First-principles data

crystal, theory, remark, result
ligand-elimination step MoH* + H* → Mo* + H₂* on Mo(321), harmonic transition-state theory on rev-vdW-DF2, "this method missed its lab check on barriers; probably too high; no saddle, and the path may rise further", "log10(kf/s⁻¹) at 200 °C, per site at unit coverages 2.1; log10(kf/s⁻¹) at 300 °C, per site at unit coverages 4.3; log10(kf/s⁻¹) at 400 °C, per site at unit coverages 5.9; log10 of the backward rate constant in site⁻¹ s⁻¹ at 300 °C and unit coverages 12.9"
"H-transfer step from adsorbed CH₃NCCH to the Ru(10-11) surface, CH₃NCCH* → CH₂NCCH* + H*", harmonic transition-state theory on r2SCAN+rVV10//rev-vdW-DF2, the same calculation in rev-vdW-DF2 missed its lab check on barriers, log10 of the forward rate constant in s⁻¹ at 200 °C 6.0; log10 of the forward rate constant in s⁻¹ at 300 °C 7.2; log10 of the forward rate constant in s⁻¹ at 400 °C 8.0; log10 of the backward rate constant in site⁻¹ s⁻¹ at 300 °C and unit coverages 6.2